Calculated properties

According to Stillinger-Weber (force field), ordered ZnSe0.75Te0.25 [Cm, no. 8] (remark: without LO-TO splitting) has a highest Γ-point phonon frequency of 324 cm-1. At the HSEsol level, Zr4SeS [C2/m] shows a calculated band gap Eg of 0.00 eV. At the HSE06 hybrid DFT level, TiGaSi [Cmcm, no. 63] (+2.4% biaxial strain in the (001) plane) shows a D(E) averaged from about 0.2 eV below to about 0.2 eV above EF of 0.374 states/eV per atom, a strain energy per atom of 13.03 meV per atom and a mean in-plane stress σ∥ (positive = tensile) of 5.610 GPa. According to r2SCAN meta-GGA, ordered AlP0.25As0.75 [Amm2, no. 38] (at 4 GPa) has a lattice parameter along the a axis of 3.918 Å, a b lattice parameter of 7.835 Å, a unit-cell edge length c of 11.08 Å, a D_calc of 3.552 g/cc, an average distance from each atom to its closest neighbor of 2.381 Å and a minimum first-shell coordination distance d_min of As of 2.402 Å. According to DFT (PBEsol), Na5LiTePo2 [Imm2] has a vt (polycrystal) of 1.602 km/s and a Debye characteristic temperature from elastic data of 167.7 K. At the r2SCAN+rVV10 level, SrGe2Cl6 [C2/m, no. 12] shows a D_calc of 3.080 g/cc, an average distance from each atom to its closest neighbor of 2.604 Å, a lattice parameter along the a axis of 16.17 Å, a b lattice parameter of 4.120 Å, a unit-cell edge length c of 7.233 Å and a conventional-cell β of 94.22 deg. At the r2SCAN meta-GGA level, YMoN3 [Ama2, no. 40] (-1.5% biaxial strain in the (010) plane) shows an average volume per atom of 14.4 Å³/atom. According to GAM, ordered Sr2Sb0.5As0.5 [Cmcm, no. 63] has an average volume per atom of 37.6 Å³/atom. According to SCAN+rVV10, Mo3Bi [Pm-3n, no. 223] has an average volume per atom of 17.1 Å³/atom. According to HSE06 hybrid DFT, InGaB2N4 [I-42m] has a calculated minimum direct band gap of 3.301 eV. According to GFN1-xTB (tight binding), Ga3P2As [I-4m2, no. 119] (-1% biaxial strain in the (001) plane) has a lowest zone-center optical phonon frequency (negative if imaginary) of 69.57 cm-1. According to HSE06+D3, AsSBr [P2_1/m, no. 11] has an average volume per atom of 26.2 Å³/atom. At the HSE06+D3(BJ) level, BiYO3 [R-3] (remark: without LO-TO splitting) shows a highest Γ-point phonon frequency of 592 cm-1. According to AM05, Zr2GeTiO8 [I-4, no. 82] has a calculated minimum direct band gap of 3.434 eV. At the HSE06 hybrid DFT level, ScCu4Zn [F-43m, no. 216] shows a lowest zone-center optical phonon frequency (negative if imaginary) of 89.87 cm-1. At the MS-PBEl level, MgScTi2N [P4/mmm] shows an average volume per atom of 16.0 Å³/atom.